SCAN+rVV10 gives rhombohedral HgAlBSnO₆ (space group R3) (remark: doubtful) a hole mass (harmonic mean over directions) of 1.940 m_e.

HSE06 gives P-site Se (SeP) (site 2 of 3) in monoclinic CuSi₂P₃ (space group Cc) (1 in every 18 substituted) a calculated widest gap near the Fermi level of 0.694 eV and a calculated gap between filled and empty levels of 0.000 eV.